[r²SCAN] BaSb2Al2O7 (R32), +2.4% uniaxial strain along [11-20]: volume = 17.4 Å³ per atom
[HSE] cubic perovskite BaMoO₃, +0.5% uniaxial strain along [001]: volume = 13.0 Å³ per atom
[GGA-PBEsol] Sc₂AsTe (P6₃/mmc): volume = 22.0 Å³ per atom
[r²SCAN] Zn4As2IBr (I-4): volume = 26.1 Å³ per atom